Calculated properties

r²SCAN-D4/SMD//B3LYP-D4 predicts that F⁻-induced Sn–O bond scission in the SnO2 model cluster SnF3-OSn(OH)3 in water (explicit solvation by 3 further H2O, 1 mol dm⁻³ etchant, mechanism in which the metal first coordinates the new ligand) (remark: this method missed its lab check; no saddle was found, so a constrained structure stands in for it; includes the metal's uptake of water; the metal may hold too few waters; forms with a further bridge, which can be much lower, were left out) has a Gibbs energy of the second transition state relative to the separated reactants (Sn-O breaks, 25 °C) of -134.1 kJ/mol.

PBE0-D3(BJ)/SMD//B3LYP-D4 gives the aqueous cleavage of the Si-Ge bond of SiH2(GeH3)-GeH3 (a cluster model of SiGe) by OH⁻ (4 further explicit waters, etchant at 1 mol/L, associative path) (remark: this method missed its lab check; no saddle was found, so a constrained structure stands in for it) a Gibbs energy of the second transition state relative to the separated reactants (Si-Ge breaks, 25 °C) of 47.5 kJ/mol.

DLPNO-CCSD(T)/CBS//B3LYP-D4 plus ωB97M-V/SMD solvation gives the reaction of H3O⁺(aq) with the AlP model cluster AlCl2(H2O)-PH2 that hydrolyzes the Al–P bond (microsolvated by 3 additional H2O, c(etchant) = 1 mol/L, bond hydrolysis) (remark: this method missed its lab check; the vibrations don't confirm a saddle; includes the metal's uptake of water; the metal may hold too few waters) a Gibbs energy of the second transition state relative to the separated reactants (Al-P breaks, 25 °C) of -66.3 kJ/mol.

LC-ωPBE-D3(BJ)/SMD//B3LYP-D4 gives the rupture of the Si–N linkage of Si(NHSiH3)(NH2)2-NH2, a molecular model of silicon nitride, by HF together with HCl in aqueous medium (3 additional explicit water molecules, 1 M preassociated etchant, associative pathway) (remark: this method missed its lab check; in ωB97M-V/SMD it lies below a neighboring minimum, so is no barrier from that side) a Gibbs energy of the second transition state relative to the separated reactants (2 H transfers, 25 °C) of -62.4 kJ/mol.

PBE0-D3(BJ)/SMD//B3LYP-D4 gives Si–N bond cleavage by aqueous OH⁻ in the silicon nitride cluster model Si(OH)3-NHSiF3 (associative pathway, 3 additional explicit waters, etchant concentration 1 mol/L) (remark: this method missed its lab check; no saddle was found, so a constrained structure stands in for it) a Gibbs energy of the second transition state relative to the separated reactants (Si-N breaks, 25 °C) of 41.9 kJ/mol.

PBE0-D3(BJ)/SMD//B3LYP-D4 gives F⁻-induced W–O bond scission in the WO3 model cluster WO2(OH)-OWO2OH in water (1 supplementary explicit water, [etchant] 1 mol/L, the new group coordinating to the metal as the first step) (remark: this method missed its lab check; in ωB97M-V/SMD it lies below a neighboring minimum, so is no barrier from that side; includes the metal's uptake of water; the metal may hold too few waters; with so few waters the separated reactants lie too high, so the etchant seems too reactive; forms with a further bridge, which can be much lower, were left out) a Gibbs energy of the second transition state relative to the separated reactants (W-O forms, W-O breaks and H transfer, 25 °C) of -57.4 kJ/mol.

ωB97M-V/C-PCM//B3LYP-D4 gives aqueous HF cleaving the Si-Si bond of SiH(NH2)2-SiH3 (silicon-rich nitride, cluster model) (associative pathway, 3 additional explicit waters, etchant concentration 1 mol/L) (remark: this method missed its lab check; in ωB97M-V/SMD it lies below a neighboring minimum, so is no barrier from that side) a Gibbs energy of the second transition state relative to the separated reactants (2 H transfers, 25 °C) of 14.0 kJ/mol.

LC-ωPBE-D3(BJ)/SMD//B3LYP-D4 gives the aqueous cleavage of the Si-Si bond of Si(OH)-Si at a corner of a ten-atom cage cut from silicon and capped with H, as on a (111) face (a cluster model of silicon) by water (helped by H3PO4) (associative pathway, 3 additional explicit waters, etchant concentration 1 mol/L) (remark: this method missed its lab check; no saddle was found, so a constrained structure stands in for it; in ωB97M-V/SMD it lies below a neighboring minimum, so is no barrier from that side) a Gibbs energy of the second transition state relative to the separated reactants (Si-Si breaks, 25 °C) of 112.1 kJ/mol.

LC-ωPBE-D3(BJ)/SMD//B3LYP-D4 gives the SiH3-SiH3/OH⁻ etch reaction (silicon cluster model, Si-Si bond breaking, aqueous) (associative pathway, 2 additional explicit waters, etchant concentration 1 mol/L) (remark: this method missed its lab check; in ωB97M-V/SMD it lies below a neighboring minimum, so is no barrier from that side) a Gibbs energy of the second transition state relative to the separated reactants (Si-Si breaks, 25 °C) of 38.4 kJ/mol.

PBE0-D3(BJ)/SMD//B3LYP-D4 predicts that Si–Si bond cleavage by water in the Si cluster model Si(SiH3)(OH)2-SiH3 in the aqueous phase (model with 4 extra explicit waters, reacting directly in pure water without forming an adduct) (remark: this method missed its lab check; in ωB97M-V/SMD it lies below a neighboring minimum, so is no barrier from that side) has a Gibbs energy of the second transition state relative to the separated reactants (H transfer, 25 °C) of 62.9 kJ/mol.

LC-ωPBE-D3(BJ)/SMD//B3LYP-D4 gives Si–N scission by OH⁻(aq) at SiF2-NH in cyclo-SiF2NH(SiH2NH)3 (Si3N4 cluster model) (associative pathway, 3 additional explicit waters, etchant concentration 1 mol/L) (remark: this method missed its lab check; in ωB97M-V/SMD it lies below a neighboring minimum, so is no barrier from that side) a Gibbs energy of the second transition state relative to the separated reactants (2 H transfers, 25 °C) of 29.7 kJ/mol and a Gibbs energy of the third transition state relative to the separated reactants (H transfer, 25 °C) of 7.5 kJ/mol.

r²SCAN-D4/SMD//B3LYP-D4 predicts that the aqueous GeH(SiH3)2-OH + HF + H3O⁺ reaction (Ge–O cleavage, SiGe cluster model) (3 additional explicit water molecules, 1 M preassociated etchant, associative pathway) (remark: this method missed its lab check; no saddle was found, so a constrained structure stands in for it) has a Gibbs energy of the second transition state relative to the separated reactants (Ge-O breaks, 25 °C) of 19.4 kJ/mol.

r²SCAN-D4/SMD//B3LYP-D4 gives Zn–Te bond cleavage in Zn(OH)(H2O)2-TeH (a cluster model of ZnTe) by HF in aqueous solution (explicit solvation by 3 further H2O, 1 mol dm⁻³ etchant, mechanism in which the metal first coordinates the new ligand) (remark: this method missed its lab check; a structure keeps a stray imaginary mode; includes the metal's uptake of water; the metal may hold too few waters) a Gibbs energy of the second transition state relative to the separated reactants (Zn-Te breaks, 25 °C) of 7.2 kJ/mol.

LC-ωPBE-D3(BJ)/SMD//B3LYP-D4 predicts that aqueous-phase Si–Cl cleavage through HF attack on a Si(SiH3)3–Cl cluster representing silicon after halogen etching (associative pathway, 3 additional explicit waters, etchant concentration 1 mol/L) (remark: this method missed its lab check; no saddle was found, so a constrained structure stands in for it) has a Gibbs energy of the second transition state relative to the separated reactants (Si-Cl breaks, 25 °C) of 17.6 kJ/mol.

PBE0-D3(BJ)/SMD//B3LYP-D4 predicts that the aqueous cleavage of the Ti-N bond of Ti(OH)3-NHTi(OH)3 (a cluster model of the oxidised surface of a nitride of Ti) by NH3 (3 further explicit waters, etchant at 1 mol/L, a path on which the metal first binds the new group) (remark: this method missed its lab check; no saddle was found, so a constrained structure stands in for it; includes the metal's uptake of water; the metal may hold too few waters; forms with a further bridge, which can be much lower, were left out) has a Gibbs energy of the second transition state relative to the separated reactants (Ti-N breaks, 25 °C) of -9.1 kJ/mol.

ωB97M-V/SMD//B3LYP-D4 predicts that the aqueous cleavage of the Si-Cl bond of Si(SiH3)3-Cl (a cluster model of silicon after a halogen's etch) by HF2⁻ (3 further explicit waters, etchant at 1 mol/L, associative path) (remark: this method missed its lab check; no saddle was found, so a constrained structure stands in for it) has a Gibbs energy of the second transition state relative to the separated reactants (Si-Cl breaks, 25 °C) of -12.4 kJ/mol.

ωB97M-V/C-PCM//B3LYP-D4 predicts that the aqueous Si(GeH3)(SiH3)(OH)-GeH3 + OH⁻ reaction (Si–Ge cleavage, SiGe cluster model) (associative pathway, 3 additional explicit waters, etchant concentration 1 mol/L) (remark: this method missed its lab check; no saddle was found, so a constrained structure stands in for it) has a Gibbs energy of the second transition state relative to the separated reactants (Si-Ge breaks, 25 °C) of -0.8 kJ/mol.

ωB97M-V/SMD//B3LYP-D4 gives the aqueous Ge(OH)3-OGe(OH)3 + HF2⁻ reaction (Ge–O cleavage, GeO2 cluster model) (associative pathway, 4 additional explicit waters, etchant concentration 1 mol/L) (remark: this method missed its lab check; in ωB97M-V/SMD it lies below a neighboring minimum, so is no barrier from that side) a Gibbs energy of the second transition state relative to the separated reactants (H transfer, 25 °C) of 5.7 kJ/mol.

ωB97M-V/C-PCM//B3LYP-D4 predicts that the aqueous cleavage of the Ge-O bond of Ge(GeH3)3-OGeH3 (a cluster model of germanium's native oxide) by HF with H3O⁺ (3 additional explicit water molecules, 1 M preassociated etchant, associative pathway) (remark: this method missed its lab check; no saddle was found, so a constrained structure stands in for it) has a Gibbs energy of the second transition state relative to the separated reactants (Ge-O breaks, 25 °C) of 14.2 kJ/mol.

ωB97M-V/SMD//B3LYP-D4 predicts that the aqueous cleavage of the Si-Si bond of SiH-Si at a corner of a ten-atom cage cut from silicon and capped with H, as on a (111) face (a cluster model of silicon) by NH2O⁻ (3 further explicit waters, etchant at 1 mol/L, associative path) (remark: this method missed its lab check; no saddle was found, so a constrained structure stands in for it) has a Gibbs energy of the second transition state relative to the separated reactants (Si-Si breaks, 25 °C) of 40.4 kJ/mol.

ωB97M-V/SMD//B3LYP-D4 gives the aqueous cleavage of the Si-O bond of Si(OH)3-OB(OH)3⁻ (a cluster model of borosilicate glass) by HF with H3PO4 (3 additional explicit water molecules, 1 M preassociated etchant, associative pathway) (remark: this method missed its lab check; in ωB97M-V/SMD it lies below a neighboring minimum, so is no barrier from that side) a Gibbs energy of the second transition state relative to the separated reactants (H transfer, 25 °C) of 4.9 kJ/mol.

r²SCAN-D4/SMD//B3LYP-D4 gives the aqueous cleavage of the Ge-Si bond of GeH(SiH3)(OH)-SiH3 (a cluster model of SiGe) by water (helped by H3PO4) (3 further explicit waters, etchant at 1 mol/L, direct path with no adduct) (remark: this method missed its lab check; in ωB97M-V/SMD it lies below a neighboring minimum, so is no barrier from that side) a Gibbs energy of the second transition state relative to the separated reactants (H transfer, 25 °C) of 153.2 kJ/mol and a Gibbs energy of the third transition state relative to the separated reactants (2 H transfers, 25 °C) of 149.5 kJ/mol.

ωB97M-V/C-PCM//B3LYP-D4 predicts that the aqueous Si(GeH3)(OH)2-GeH3 + OH⁻ reaction (Si–Ge cleavage, SiGe cluster model) (no explicit water beyond the model, etchant concentration 1 mol·L⁻¹, associative mechanism) (remark: this method missed its lab check; in ωB97M-V/SMD it lies below a neighboring minimum, so is no barrier from that side; with so few waters the separated reactants lie too high, so the etchant seems too reactive) has a Gibbs energy of the second transition state relative to the separated reactants (Si-Ge breaks, 25 °C) of -91.2 kJ/mol.

ωB97M-V/SMD//B3LYP-D4 gives the wet-etch step in which aqueous F⁻ breaks the Si-Cl bond of Si(SiH3)3-Cl (a model cluster for silicon previously etched with a halogen) (associative pathway, 4 additional explicit waters, etchant concentration 1 mol/L) (remark: this method missed its lab check; no saddle was found, so a constrained structure stands in for it) a Gibbs energy of the second transition state relative to the separated reactants (Si-Cl breaks, 25 °C) of -27.5 kJ/mol.